- Cu at the Σ5 (310)[001] symmetric tilt grain boundary in fcc Rh, one solute atom per 0.91 nm²: RPBE (remark: the same calculation in r2SCAN missed its lab check) solute binding energy at the most stable site relative to a substitutional site in bulk Rh, negative if bound -0.15 eV